Computed values

Zr2HfGeO8 (I-4), SL with (m, n) = (1, 1) by r²SCAN (remark: doubtful: two programs disagree under PBEsol) => mean distance from Hf to its 4 nearest neighbours 2.024 Å
Hf2Zr2CN2 (P2), SL with (m, n) = (2, 2) by r²SCAN => mean distance from Hf to its 4 nearest neighbours 2.262 Å, mean distance from Zr to its 4 nearest neighbours 2.307 Å